Calculated properties

Formula	Symmetry	Case	Method	Formation energy [eV per atom]	experimental value
rhombohedral ZrTa2Nb2N5	R-3m	-	PET-OMat-S (machine-learned potential)	-1.10	-
In2GaP3	P3m1	-	MACE-MPA-0 (machine-learned potential)	-0.27	-
IrCu3	I4/mmm	-	PBE	0.16	-
orthorhombic Ag2CuSn	Pmm2	-	r2SCAN	0.09	-
hexagonal WSi2	P6_222	-	PET-OMAD-S (machine-learned potential)	-0.39	WSi2 (I4/mmm): formation enthalpy = -22.168 kcal/mol, or -0.32043 eV/atom (298 K)
orthorhombic SeMoO6	Cmmm	-	r2SCAN	-1.05	-
PtCu2	I4/mmm	-	PET-OMat-S (machine-learned potential)	-0.12	-
hexagonal W2SSe3	P-6m2	P-6m2 order with 20% unlike pairs	PBE+D3(BJ)	-0.64	-